r²SCAN+rVV10//rev-vdW-DF2 gives solid Pd(C8H12NO4)2 (C8H12NO4 has SMILES CCC(=N)C(C(=O)OC)=C([O-])OC) (molecular crystal, space group P21/c, 4 formula units per primitive cell) (remark: the same calculation in rev-vdW-DF2 missed its lab check on differences between like compounds) an energy of sublimation in the static-lattice approximation of 218.3 kJ/mol and a ΔH_sub(298 K) estimated as ΔE_static − 2RT of 213.3 kJ/mol.